## ordered Ga<sub>0.5</sub>Al<sub>0.5</sub>P in P3m1, no. 156, (11-20) surface plane, 5.8 Å film
LDA results
electron affinity (EA): 4.73 eV

## Mg2SnZn3S3Se3 in P31m, (10-10) surface, 18.1 Å film
GGA-PBE results
electron affinity (EA): 3.50 eV

## β-Si3N4 in P63/m, (0001) surface, 5.8 Å film
LDA results
electron affinity (EA): 4.13 eV
lab value: Si3N4 (amorphous): electron affinity 2 eV

## 3C-AlN, (110) surface plane, 14.0 Å film
RPBE results
electron affinity (EA): 2.91 eV
lab value: AlN (wurtzite, P63mc): electron affinity 1.9 eV (298 K)

## HfZrNi<sub>2</sub>Sn<sub>2</sub> in R3m, no. 160, (11-20) surface plane, 8.5 Å film
GGA-PBE results
electron affinity (EA): 3.73 eV

## In<sub>3</sub>As<sub>2</sub>Sb in I-4m2, no. 119, (100) surface plane, 6.6 Å film
PW91 results
electron affinity (EA): 4.38 eV

## ordered Ge<sub>0.5</sub>Si<sub>0.5</sub>O<sub>2</sub> in P-42<sub>1</sub>m, no. 113, (100) surface plane, 8.6 Å film
HSEsol results
electron affinity (EA): 4.97 eV

## Sc<sub>2</sub>Te<sub>3</sub> in R-3m, no. 166, 2D sheet, 3 layers
r2SCAN+rVV10 results
electron affinity (EA): 4.95 eV

## CdHgS2 in P3m1, (11-20) surface, 6.2 Å film
HSE06@PBE results
electron affinity (EA): 4.01 eV

## ordered Hf<sub>0.4</sub>Zr<sub>0.6</sub>S<sub>2</sub> in C2/m, no. 12, 2D sheet, 2 layers
r²SCAN results
electron affinity (EA): 5.26 eV

## SnGeSTe in R3m, (11-20) surface, 8.2 Å film
HSE06@PBE results
electron affinity (EA): 3.77 eV

## ordered Ba<sub>0.5</sub>Sr<sub>0.5</sub>O in P4/mmm, no. 123, (110) surface plane, 8.2 Å film
HSE06@PBE results
electron affinity (EA): 1.06 eV

## NaInSe<sub>2</sub> in R-3m, no. 166, (11-20) surface plane, 4.0 Å film
HSE06@PBE results
electron affinity (EA): 3.14 eV

## SnBiSbTe<sub>4</sub> in R3m, no. 160, 2D sheet, 2 layers
optB88-vdW results
remark: doubtful
electron affinity (EA): 4.49 eV

## SnSi<sub>5</sub> in P3m1, no. 156, (11-20) surface plane, 5.9 Å film, hydrogen-capped
GGA-PBEsol results
electron affinity (EA): 3.43 eV

## Na<sub>2</sub>ZnHfO<sub>4</sub> in C2/m, no. 12, (010) surface plane, 6.3 Å film
r²SCAN results
electron affinity (EA): 2.30 eV